| Formula | System | Functional | Remark | Thermochemical threshold energy at 0 K [eV] |
|---|---|---|---|---|
| gas-phase ion-pair formation e⁻ + AlMe(CF3) → Al(CF3)⁺ + CH3⁻ + e⁻ | - | ωB97M-V//ωB97X-D3(BJ) | not checked against measurements | 10.28 |
| gas-phase dissociative electron attachment e⁻ + C5F12 → n-C4F9 + CF3⁻ | parent molecule: perfluoropentane | B2GP-PLYP-D3(BJ)//ωB97X-D3(BJ) | not checked against measurements | 2.07 |